Computed values

Formula  Space group  Functional  Result  lab value
Ni2Se  Cmcm, orthorhombic  r2SCAN meta-GGA  ρ 6.78 g/cc; decomposition energy ΔEd (compound minus competing phases) 50 meV per atom; E_coh 4.14 eV per atom; DOS at EF 0.68 per eV per atom  -
Cu2CdGeTeSe3  Cm  r2SCAN+rVV10  ρ 5.84 g/cc; decomposition energy ΔEd (compound minus competing phases) 18 meV per atom; E_coh 3.36 eV per atom  -
Na3B7O12  P-1, triclinic  r2SCAN meta-GGA  ρ 2.40 g/cc; decomposition energy ΔEd (compound minus competing phases) -6 meV per atom; E_coh 6.21 eV per atom  (Na2O)0.30(B2O3)0.70 (alloy, amorphous): density 2.34 g/cm³ (annealed glass, batch composition, Archimedes in kerosene)
SrCuSbOSe2  P21/m  r2SCAN+rVV10  ρ 5.95 g/cc; decomposition energy ΔEd (compound minus competing phases) -10 meV per atom; E_coh 4.18 eV per atom  -
LaBi3Te6  P21/m, monoclinic  r2SCAN+rVV10  ρ 7.11 g/cc; decomposition energy ΔEd (compound minus competing phases) 27 meV per atom; E_coh 3.31 eV per atom  -
SmMnSi2  Cmcm  r2SCAN meta-GGA  ρ 6.05 g/cc; decomposition energy ΔEd (compound minus competing phases) -11 meV per atom; DOS at EF 0.28 per eV per atom  -
bcc V  -  r2SCAN+rVV10  ρ 6.43 g/cc; decomposition energy ΔEd (compound minus competing phases) 0 meV per atom; E_coh 4.93 eV per atom; DOS at EF 1.65 per eV per atom  density 6.09 g/cm³ (bcc, 293 K), cohesive energy 5.33 eV per atom (sublimation energy)
zincblende BeTe  -  r2SCAN+rVV10  ρ 5.06 g/cc; decomposition energy ΔEd (compound minus competing phases) -461 meV per atom; E_coh 3.66 eV per atom  density 5.09 g/cm³ (zincblende, calculated density), cohesive energy 661 kJ/mol (heats of formation)
Sc2VIr5B2  P4/mbm, tetragonal  r2SCAN meta-GGA  ρ 13.87 g/cc; decomposition energy ΔEd (compound minus competing phases) 19 meV per atom; E_coh 6.93 eV per atom; DOS at EF 0.24 per eV per atom  -
MgCd2O3  Cmcm, orthorhombic  r2SCAN meta-GGA  ρ 5.92 g/cc; decomposition energy ΔEd (compound minus competing phases) 93 meV per atom; E_coh 3.79 eV per atom  -
beta-Al2TiO5  Cmcm, orthorhombic  r2SCAN+U  ρ 3.71 g/cc; decomposition energy ΔEd (compound minus competing phases) 23 meV per atom  density 3.62 g/cm³ (orthorhombic)
KMnTe2  I-4m2, tetragonal  r2SCAN meta-GGA  ρ 4.31 g/cc; decomposition energy ΔEd (compound minus competing phases) 127 meV per atom; E_coh 2.90 eV per atom; DOS at EF 0.38 per eV per atom  -
CdTe  -  r2SCAN meta-GGA  ρ 5.64 g/cc; decomposition energy ΔEd (compound minus competing phases) -336 meV per atom  density 5.84 g/cm³
Ga7Te10  R32  r2SCAN meta-GGA  ρ 5.28 g/cc; decomposition energy ΔEd (compound minus competing phases) -3 meV per atom; E_coh 2.92 eV per atom  -
Ba2Cd3Bi4  Cmce, orthorhombic  r2SCAN meta-GGA  ρ 8.28 g/cc; decomposition energy ΔEd (compound minus competing phases) 14 meV per atom; E_coh 2.41 eV per atom; DOS at EF 0.33 per eV per atom  -
ScHfSn  P4/nmm, tetragonal  DFT (PBEsol)  ρ 8.37 g/cc; decomposition energy ΔEd (compound minus competing phases) 17 meV per atom; DOS at EF 0.69 per eV per atom  -